{"formula": "GdOs2Si2", "sg": "I4/mmm", "xc": "DFT-r2SCAN", "mean atomic volume [Å³/atom]": 17}